Simulation summary

| Formula | Space group | Method | Remark | Enthalpy of mixing ΔH_mix from the P4/nmm end members WO3 and WS3 [meV/atom] |
|---|---|---|---|---|
| W2SO5 | P4mm, No. 99 | PET-OMAD-S (machine-learned potential) | doubtful: the cell and its end members may not have kept one structure | 36.89 |